1. Fe3GaSi2 in P6/mmm, -1.6% biaxial strain in the (0001) plane: DFT-LDA magnetic moment 0.00 μB/atom